Calculated properties

* CaZn<sub>11</sub>Ge (space group C2/m): r2SCAN meta-GGA incompressibility 75 GPa
* La<sub>2</sub>CoC<sub>4</sub> (space group Ibam): r2SCAN meta-GGA ħω_p 2.06 eV, Fermi-surface rms average of v<sub>F</sub> 3.15 ×10⁵ m/s, ρ<sub>0</sub> × λ 39.1 ×10⁻¹⁶ Ω m², lowest plasma frequency ω<sub>p</sub> 1.82 eV, max. plasma freq. 2.41 eV, resistivity scaling figure of merit ρλ for the best axis 29.1 ×10⁻¹⁶ Ω m²
* Be<sub>3</sub>AlH<sub>9</sub> (space group Cc): r2SCAN meta-GGA E above hull 30 meV per atom, E<sub>coh</sub> 2.82 eV/atom, ρ<sub>calc</sub> 0.95 g cm⁻³
* Ca2Ag3Sn (space group Fmmm): r2SCAN meta-GGA density of states at the Fermi level 0.32 per eV per atom